DFT-r2SCAN gives ZrCo<sub>2</sub>B<sub>2</sub> (001) [I4/mmm] a r²SCAN adsorption energy E<sub>ads</sub> of molecularly adsorbed NH<sub>3</sub> of -1.31 eV.

DFT-r2SCAN predicts that LaAu<sub>2</sub> (10-11) [P6/mmm] has a r²SCAN adsorption energy E<sub>ads</sub> of molecularly adsorbed NH<sub>3</sub> of -0.88 eV.

DFT-r2SCAN predicts that Sc<sub>6</sub>SiS<sub>5</sub> (10-1) [C2/m] has a r²SCAN adsorption energy E<sub>ads</sub> of molecularly adsorbed NH<sub>3</sub> of -0.92 eV.

DFT-r2SCAN gives Sr<sub>2</sub>NiCu (0001) [P6<sub>3</sub>/mmc] a r²SCAN adsorption energy E<sub>ads</sub> of molecularly adsorbed NH<sub>3</sub> of -0.55 eV.

DFT-r2SCAN gives Fe<sub>2</sub>CoAl<sub>4</sub> (110) [I4/mmm] a r²SCAN adsorption energy E<sub>ads</sub> of molecularly adsorbed NH<sub>3</sub> of -0.63 eV.

DFT-r2SCAN gives SrGaGe (10-14) [P6<sub>3</sub>/mmc] a r²SCAN adsorption energy E<sub>ads</sub> of molecularly adsorbed NH<sub>3</sub> of -0.80 eV.

DFT-r2SCAN gives Li<sub>15</sub>Pb<sub>4</sub> (110) [I-43d] a r²SCAN adsorption energy E<sub>ads</sub> of molecularly adsorbed NH<sub>3</sub> of -0.80 eV.

DFT-r2SCAN predicts that the (112) surface of Mn2FeSn [Imm2] has a r²SCAN adsorption energy E<sub>ads</sub> of molecularly adsorbed NH<sub>3</sub> of -0.63 eV.